Calculated properties

Calculations on Sn4S5Se3 (R3m) with PBE yield a G_VRH of 22.39 GPa, a Hill-averaged Young's modulus of 55.38 GPa, a single-crystal elastic constant C11 of 70.60 GPa, a single-crystal elastic constant C12 of 21.19 GPa, a single-crystal elastic constant C13 of 15.14 GPa and a single-crystal elastic constant C33 of 71.77 GPa.

Calculations on VW2CN2 (Amm2, #38) with PET-OMat-S (machine-learned potential) yield a G_VRH of 206.0 GPa, a Hill-averaged Young's modulus of 516.5 GPa, a ν (Hill average) of 0.254, a polycrystalline longitudinal sound velocity of 6.987 km/s, a polycrystalline shear wave velocity of 4.015 km/s and a Debye temperature from elastic constants of 617.6 K.

With EAM (force field), we obtain for FeCo4 (I4/mmm, #139) a G_VRH of 52.69 GPa, a Hill-averaged Young's modulus of 142.7 GPa, a single-crystal elastic constant C11 of 266.7 GPa, a single-crystal elastic constant C12 of 73.85 GPa, a single-crystal elastic constant C13 of 150.8 GPa and a single-crystal elastic constant C33 of 185.1 GPa.

With MACE-MPA-0 (machine-learned potential), we obtain for Ga4Sb3As (P-43m, #215) a G_VRH of 26.32 GPa, a Hill-averaged Young's modulus of 67.10 GPa, a ΔH_mix relative to GaSb (F-43m) and GaAs (F-43m) of 15.70 meV atom⁻¹, a ν (Hill average) of 0.275, an estimated Vickers hardness (empirical correlation) of 3.974 GPa and a polycrystalline longitudinal sound velocity of 4.007 km/s.

With PET-MAD-S 1.6 (machine-learned potential), we obtain for Cd4Se3S (P-43m, #215) a G_VRH of 15.22 GPa, a Hill-averaged Young's modulus of 41.53 GPa, a ΔH_mix relative to CdSe (F-43m) and CdS (F-43m) of 3.531 meV atom⁻¹, a ν (Hill average) of 0.364, a polycrystalline longitudinal sound velocity of 3.656 km/s and a polycrystalline shear wave velocity of 1.688 km/s.

Calculations on AlBP2 (P-4m2) with PBEsol yield a G_VRH of 74.98 GPa, a Hill-averaged Young's modulus of 184.9 GPa, a ν (Hill average) of 0.233, a polycrystalline longitudinal sound velocity of 9.033 km/s, a polycrystalline shear wave velocity of 5.331 km/s and a Debye temperature from elastic constants of 702.4 K.

Calculations on SnGeW2O10 (Pm, #6) with SevenNet-0 (machine-learned potential) yield a G_VRH of 22.07 GPa, a Hill-averaged Young's modulus of 47.60 GPa and a highest Γ-point phonon frequency of the simulation cell of 922.5 cm⁻¹.

Calculations on CsRb4Ca2As3 (I4/mmm, #139) with PBE (remark: doubtful) yield a G_VRH of 10.91 GPa, a Hill-averaged Young's modulus of 27.25 GPa, a single-crystal elastic constant C11 of 34.58 GPa, a single-crystal elastic constant C12 of 15.87 GPa, a single-crystal elastic constant C13 of 8.06 GPa and a single-crystal elastic constant C33 of 31.23 GPa.

With PBE, we obtain for GaAl2P3 (Imm2) a G_VRH of 48.22 GPa and a Hill-averaged Young's modulus of 120.7 GPa.

With SevenNet-0+D3(BJ) (machine-learned potential), we obtain for Sn3Se4S2 (P-1) a G_VRH of 14.18 GPa, a Hill-averaged Young's modulus of 37.12 GPa and a ν (Hill average) of 0.309.

Calculations on PtNiCu2 (Cm) with EAM (force field) yield a G_VRH of 60.14 GPa, a Hill-averaged Young's modulus of 161.9 GPa, a ν (Hill average) of 0.346, a polycrystalline longitudinal sound velocity of 4.350 km/s, a polycrystalline shear wave velocity of 2.112 km/s and a Debye temperature from elastic constants of 311.0 K.

Calculations on WFeCo2P2 (Pmn21, #31) with MACE-MPA-0 (machine-learned potential) yield a G_VRH of 96.03 GPa and a Hill-averaged Young's modulus of 249.9 GPa.